Calculated properties

According to r2SCAN+rVV10, an Al atom (in C4H13AlNO; bonded to H, O and N, and to 3 O of the surface) of the adsorbed product of the step O-AlH2(NEtMe2)* + H2O → O-AlH(OH)(NEtMe2)* + H2 (earlier: AlH3(NEtMe2) binds at O-H and loses H as H2) on hydroxylated α-Al$_{2}$O$_{3}$(0001) surface with 15.3 bridging OH groups per nm² (at a coverage of 0.73/nm²) (remark: the product may have lower forms) has a bond length Al-H of 1.65 Å, a bond length Al-O of 1.85 Å, a bond length Al-N of 2.20 Å, a shortest bond length Al-O (to the surface) of 1.86 Å, a longest bond length Al-O (to the surface) of 2.10 Å and a height above the adsorbate-free surface's top heavy atom of 1.4 Å.